{"formula": "CsPbF3(100)/InSe(0001) (P-6m2) heterostructure", "xc": "r2SCAN+rVV10 with HSE06 band edges", "valence band offset (CsPbF3 relative to InSe) [eV]": 1.37, "conduction band offset (CsPbF3 relative to InSe) [eV]": 3.03}
{"formula": "ZnGeN2(100) on a Hf2N2S(0001) substrate", "xc": "r2SCAN+rVV10", "work of separation [J m-2]": 1.79, "d_min (film–substrate) [Å]": 1.93, "potential step due to the interface dipole [eV]": -0.0280}
{"formula": "AlP(110)/CaCl2(110) heterostructure, fit 2", "xc": "r2SCAN+rVV10 with HSE06 band edges", "valence band offset (AlP relative to CaCl2) [eV]": 2.81, "conduction band offset (AlP relative to CaCl2) [eV]": -1.97}
{"formula": "Fm-3m Au(100) on Pa-3 ZnSe2(100)", "xc": "r2SCAN+rVV10", "d_min (film–substrate) [Å]": 2.52, "potential step due to the interface dipole [eV]": 0.393}
{"formula": "P63mc CdSe(11-20) on P2/c YTaO4(010)", "xc": "r2SCAN+rVV10", "work of separation [J m-2]": 0.543, "d_min (film–substrate) [Å]": 2.35, "potential step due to the interface dipole [eV]": 0.201}
{"formula": "NiSb2(101) on a Ge(100) substrate", "xc": "r2SCAN+rVV10", "remark": "this method failed a lab check: work of separation", "work of separation [J m-2]": 1.34}
{"formula": "P-62m Pt2Ge(10-10) on C2/m MgV2O6(001)", "xc": "r2SCAN+rVV10", "d_min (film–substrate) [Å]": 1.98, "potential step due to the interface dipole [eV]": 0.307}
{"formula": "MnIr(110) on a LuNbO4(010) substrate", "xc": "r2SCAN+rVV10", "d_min (film–substrate) [Å]": 1.93, "potential step due to the interface dipole [eV]": 0.541}